DFT results

Formula & Case & Theory & HOMO energy [eV] & LUMO energy (may be a diffuse state) [eV] & Continuum solvation energy [kJ/mol] & Dipole moment (about the center of mass) [D] \\
\hline
[Pt(HSO$_4$)(H$_2$O)$_3$]+ (solvent: water) & square planar, singlet, ligand bound by 1 sulfuryl O, protonated at sulfuryl O; ligand, in any protonation state: sulfate & ωB97M-V/SMD//B3LYP-D4 with no outer waters & -10.216 & 0.097 & -452.8 & 21.37 \\